First-principles data

H interstitial close to the Si(001)/HfSiO4 interface (in amorphous HfSiO4, 0.2 Å from interface 1 (HfSiO4 on the top Si(001) surface), bonded to 1 Si for q = +1 and 1 Si for q = -1) was studied in TASK (remark: one site in one model; shallow levels aren't counted), where its stable charge state throughout the Si band gap equals 1 e.

Within r²SCAN, an O vacancy with added H near the HfO2/Si(001) interface (a-HfO2 region, 1.1 Å from interface 1 (top face of Si(001) facing HfO2)) (remark: one site in one model; shallow levels aren't counted) is found to have a stable charge state throughout the Si band gap of 1 e.

H interstitial close to the Si(111)/SiO2 interface (3.4 Å deep in the amorphous SiO2 measured from interface #1, number of bonds: 1 to O for charge +1 e, 1 to Si for charge -1 e) was studied in r²SCAN (remark: one site in one model; shallow levels aren't counted), where its stable charge state throughout the Si band gap equals 1 e.

Within TASK, interstitial O near the interface of Hf0.5Zr0.5O2/SiO2 on Si(001) (1.5 Å into the amorphous SiO2 from interface 3, the second interface of SiO2 with Hf0.5Zr0.5O2, bonded to 1 O + 1 Si at charge 0, bonded to 2 Si at charge -2) (remark: one site in one model; shallow levels aren't counted) is found to have a stable charge state throughout the Si band gap of -2 e.